Simulation summary

1. half-Heusler ScPdSb: r²SCAN C11 161 GPa, C12 82.7 GPa, C44 60.2 GPa
2. tetragonal K2Mg2InCl7 [I4/mmm, No. 139]: r²SCAN+rVV10 formation energy relative to the convex hull 30 meV atom⁻¹, cohesive energy (E_coh) 3.49 eV atom⁻¹, ρ_calc 2.66 g/cm3
3. trigonal RbAgPtBr6 [P312, No. 149]: r²SCAN+rVV10 theoretical bandgap energy 1.15 eV
4. Na2Tm2US6 [C2/m]: r²SCAN total moment (4f moments not included) 0.00 μB per formula unit
5. YNpO4(OH)2 [P-1]: r²SCAN shear modulus G 28.9 GPa, modulus of elasticity 70.3 GPa, Poisson's ratio (μ) 0.21, ρ_calc 5.67 g/cm3, bulk modulus 35.6 GPa, universal anisotropic index 3.9
6. monoclinic Rb2Pb2S3 [C2/c, No. 15]: r²SCAN+rVV10 volume 31.9 Å³ per atom
7. triclinic Bi6GaNb3O18 [P1, No. 1]: r²SCAN hole effective mass at 10° from the a axis 3.1 mₑ, effective hole mass along a direction 10 degrees from the crystallographic b axis 8.4 mₑ
8. RbLiPb2Cl6 [R3]: r²SCAN+rVV10 electron effective mass for density of states calculations 3.3 mₑ, electron effective density of states (Nc) at 300 K 1.5e+20 cm⁻³, gap to the next-higher conduction band 0.13 eV, effective mass (holes) 0.87 mₑ, DOS effective mass m*_DOS (holes) 0.83 mₑ, effective density of states in the valence band at 300 K 1.9e+19 cm⁻³
9. monoclinic La3Au2Ge2 [C2/m, No. 12]: r²SCAN electronic DOS at the Fermi energy 0.86 per eV per atom
10. cubic AlNb4Te4Se4 [F-43m, No. 216]: r²SCAN+rVV10 mean Bader effective charge Q_B of Al 2.01 e, mean Bader effective charge Q_B of Nb 1.32 e, mean Bader effective charge Q_B of Te -0.99 e, mean Bader effective charge Q_B of Se -0.83 e
11. hexagonal KZnSb [P-6m2, No. 187]: HSE theoretical E_g^dir 1.41 eV, theoretical E_g (with SOC) 1.02 eV, theoretical min. direct gap (incl. SOC) 1.20 eV
12. trigonal NaInUCl6 [P-31c, No. 163]: r²SCAN+U formation energy relative to the convex hull 58 meV atom⁻¹, ρ_calc 3.34 g/cm3